* MoC (P-6m2), interstitial Os: PBEsol on r2SCAN geometries (remark: not checked against measurements; it pushes an atom of Mo off its site) solution energy of Os relative to bulk Os 9.52 eV